[r2SCAN meta-GGA] BaMg6Sn4 in P-6m2: spectral reflectance R(λ) at 450 nm = 62 %, spectral reflectance R(λ) at 550 nm = 60 %, spectral reflectance R(λ) at 633 nm = 54 %, spectral reflectance R(λ) at 650 nm = 53 %
[r2SCAN meta-GGA] SrPdSn3 in I4mm: spectral reflectance R(λ) at 450 nm = 58 %, spectral reflectance R(λ) at 550 nm = 57 %, spectral reflectance R(λ) at 633 nm = 56 %, spectral reflectance R(λ) at 650 nm = 56 %
[r2SCAN meta-GGA] Ti3Mo2Pt in Cmmm: spectral reflectance R(λ) at 450 nm = 54 %, spectral reflectance R(λ) at 550 nm = 57 %, spectral reflectance R(λ) at 633 nm = 61 %, spectral reflectance R(λ) at 650 nm = 61 %
[r2SCAN meta-GGA] YPd2Bi in Pmmn: spectral reflectance R(λ) at 450 nm = 40 %, spectral reflectance R(λ) at 550 nm = 48 %, spectral reflectance R(λ) at 633 nm = 57 %, spectral reflectance R(λ) at 650 nm = 58 %
[r2SCAN meta-GGA] Pd3BiSb in C2/m: spectral reflectance R(λ) at 450 nm = 53 %, spectral reflectance R(λ) at 550 nm = 57 %, spectral reflectance R(λ) at 633 nm = 62 %, spectral reflectance R(λ) at 650 nm = 63 %
[r2SCAN meta-GGA] V3AuC2 in P63/mmc: spectral reflectance R(λ) at 450 nm = 51 %, spectral reflectance R(λ) at 550 nm = 56 %, spectral reflectance R(λ) at 633 nm = 61 %, spectral reflectance R(λ) at 650 nm = 60 %
[r2SCAN meta-GGA] YAu3Ga2 in C2/m: spectral reflectance R(λ) at 450 nm = 57 %, spectral reflectance R(λ) at 550 nm = 63 %, spectral reflectance R(λ) at 633 nm = 66 %, spectral reflectance R(λ) at 650 nm = 67 %
[r2SCAN+rVV10] Cu2SbSe3 in C2/m: spectral reflectance R(λ) at 450 nm = 39 %, spectral reflectance R(λ) at 550 nm = 38 %, spectral reflectance R(λ) at 633 nm = 35 %, spectral reflectance R(λ) at 650 nm = 34 %
[r2SCAN meta-GGA] GdAu2Si2 in I4/mmm: spectral reflectance R(λ) at 450 nm = 49 %, spectral reflectance R(λ) at 550 nm = 52 %, spectral reflectance R(λ) at 633 nm = 50 %, spectral reflectance R(λ) at 650 nm = 50 %
[r2SCAN meta-GGA] Zr6RuIr5 in P2/m: spectral reflectance R(λ) at 450 nm = 46 %, spectral reflectance R(λ) at 550 nm = 54 %, spectral reflectance R(λ) at 633 nm = 58 %, spectral reflectance R(λ) at 650 nm = 58 %
[r2SCAN meta-GGA] AlB2-type erbium disilicide: spectral reflectance R(λ) at 450 nm = 64 %, spectral reflectance R(λ) at 550 nm = 69 %, spectral reflectance R(λ) at 633 nm = 71 %, spectral reflectance R(λ) at 650 nm = 71 %
[r2SCAN meta-GGA] YbCuGa3 in C2/m: spectral reflectance R(λ) at 450 nm = 52 %, spectral reflectance R(λ) at 550 nm = 58 %, spectral reflectance R(λ) at 633 nm = 54 %, spectral reflectance R(λ) at 650 nm = 53 %
[r2SCAN meta-GGA] MgAu6Zn5 in Cmmm: spectral reflectance R(λ) at 450 nm = 77 %, spectral reflectance R(λ) at 550 nm = 70 %, spectral reflectance R(λ) at 633 nm = 69 %, spectral reflectance R(λ) at 650 nm = 71 %
[r2SCAN meta-GGA] V6Mo5Ir in Immm: spectral reflectance R(λ) at 450 nm = 57 %, spectral reflectance R(λ) at 550 nm = 59 %, spectral reflectance R(λ) at 633 nm = 62 %, spectral reflectance R(λ) at 650 nm = 62 %
[r2SCAN meta-GGA] Ca3Ir4Ge4 in Immm: spectral reflectance R(λ) at 450 nm = 50 %, spectral reflectance R(λ) at 550 nm = 54 %, spectral reflectance R(λ) at 633 nm = 55 %, spectral reflectance R(λ) at 650 nm = 54 %
[r2SCAN meta-GGA] FrRu2O8 in R-3m: spectral reflectance R(λ) at 450 nm = 20 %, spectral reflectance R(λ) at 550 nm = 17 %, spectral reflectance R(λ) at 633 nm = 15 %, spectral reflectance R(λ) at 650 nm = 14 %